First-principles data

According to HSE06, Ni$_{2}$AuAl (P4/mmm) has a ΔH$_{f}$ of -0.37 eV per atom.

At the rVV10 level, MgNbVO$_{2}$F$_{8}$ (Cm) (uniaxially strained by +1.2% along [100]) (remark: without LO-TO splitting) shows a highest Γ-point phonon frequency of 1065 1/cm.